DFT results

Formula  Case  Method  Remark  net number of Rh atoms deposited per unit area per cycle at 400 °C [atoms/nm²]
thermal ALD of Rh on Rh(211) from Rh(C2H4)2Cp, then NH3  doses: 10 Pa for 2 s then 100 Pa for 10 s, with 5 s purges  a mean-field microkinetic model on r²SCAN+rVV10//rev-vdW-DF2 (worse than guessing on published processes)  this model missed its lab check; every site acts as a step edge in the model; the precursor already loosens a ligand as it lands; the model has no sink for the precursor's carbon, so any that stays limits growth; the slab's lower magnetic state isn't used; self-limited growth  1.9